Computed values

[r2SCAN shifted to the HSE06 gap] Ga4Al2O9 [P-3c1]: energy at which direct absorption first reaches 1 per micrometre = 5.73 eV, calculated energy difference ΔE (absorption onset minus band gap) = 0.17 eV, energy at which direct absorption first reaches 10 per micrometre = 6.45 eV, 589 nm absorption coefficient due to k-conserving transitions = 0.00 per μm, ideal solar cell efficiency for a 0.5 μm thick absorber with direct absorption only = 0.0 %
[r2SCAN shifted to the HSE06 gap] SrY2Si2S8 [Cc]: energy at which direct absorption first reaches 1 per micrometre = 3.87 eV, calculated energy difference ΔE (absorption onset minus band gap) = 0.03 eV, energy at which direct absorption first reaches 10 per micrometre = 4.27 eV, 589 nm absorption coefficient due to k-conserving transitions = 0.00 per μm, ideal solar cell efficiency for a 0.5 μm thick absorber with direct absorption only = 0.1 %